Calculated properties

RPBE//r²SCAN+rVV10 gives the reaction Zr(acac)* + F* + Hacac(g) → Zr(acac)2* + HF(g) at a top Zr atom (originally bonded to 6 F) on β-phase ZrF4(-111) (A = 1.80 nm² per surface cell) (remark: not checked against measurements) a reaction energy ΔE for taking up the ligand of 0.80 eV.
RPBE//r²SCAN+rVV10 predicts that the reaction Sn(Me2amd)* + H(Me2amd)(g) → Sn(Me2amd)2* + H* (on O) (Me2amd = N,N'-dimethylacetamidinate) at a top Sn atom (originally bonded to 5 O) on clean (110) facet of rutile-structured SnO2 (A = 1.29 nm² per surface cell) (remark: not checked against measurements; a state may be metastable; sensitive to the slab's thickness) has a reaction energy ΔE for taking up the ligand of 1.40 eV.
HSE06-D3(BJ)//r²SCAN+rVV10 gives the reaction Hf* + F* + SiCl4(g) → HfCl* + SiFCl3(g) at a top Hf atom (originally bonded to 5 F and 1 O) on amorphous HfO2 with 6.7 F per nm² (1.19 nm² cell) (remark: not checked against measurements; one patch of a glass that a learned potential made; the surface is metastable, as it has a lower form) a reaction energy ΔE for taking up the ligand of -0.38 eV.
HSE06-D3(BJ)//r²SCAN+rVV10 predicts that the reaction Co* + Cl* + CH4(g) → Co(CH3)* + HCl(g) at a top Co atom (originally bonded to 5 Cl) on CoCl2(10-14) slab (A = 1.49 nm² per surface cell) (remark: not checked against measurements; another spin state is close in energy) has a reaction energy ΔE for taking up the ligand of 2.55 eV.
RPBE//r²SCAN+rVV10 gives the reaction Al* + F* + Hacac(g) → Al(acac)* + HF(g) at a top Al atom (originally bonded to 2 O and 2 F) on am-Al2O3 with 7.2 F per nm² of surface (A = 1.11 nm² per surface cell) (remark: not checked against measurements; one patch of a glass that a learned potential made; the surface is metastable, as it has a lower form) a reaction energy ΔE for taking up the ligand of 0.20 eV.
rev-vdW-DF2//r²SCAN+rVV10 predicts that the reaction Ga(CH3)* + F* + Al(CH3)3(g) → Ga(CH3)2* + AlF(CH3)2(g) at a top Ga atom (originally bonded to 6 F) on six-coordinated surface site of GaF3(01-12) (A = 2.01 nm² per surface cell) (remark: not checked against measurements; a state may be metastable) has a reaction energy ΔE for taking up the ligand of -0.49 eV.
HSE06-D3(BJ)//r²SCAN+rVV10 gives the reaction Al* + F* + CH4(g) → Al(CH3)* + HF(g) at a top Al atom (originally bonded to 5 F) on 5-coordinate surface site on α-AlF3(01-12) (A = 1.92 nm² per surface cell) (remark: not checked against measurements; a state may be metastable) a reaction energy ΔE for taking up the ligand of 2.76 eV.
rev-vdW-DF2//r²SCAN+rVV10 gives the reaction Si* + CF3COOH(g) → Si(CF3COO)* + H* (on O) at a top Si atom (originally bonded to 4 O) on amorphous SiO2 with a free OH coverage of 1.4 per nm² (A = 1.45 nm² per surface cell) (remark: not checked against measurements; one patch of a glass that a learned potential made; the site is in a strained three-membered ring; the surface is metastable, as it has a lower form) a reaction energy ΔE for taking up the ligand of -1.40 eV.